Computed values

Q: What does r²SCAN give for Ti at the symmetric Σ7 (21-30)[0001] tilt GB in hexagonal close-packed Ru (substitutional solute on the Ru site, 3.28 atoms nm⁻²)?
A: The minimum Ti–Ru separation is 2.69 Å, the titanium solute charge by Bader partitioning is 1.49 e and the normal expansion relative to the clean grain boundary is 0.06 Å.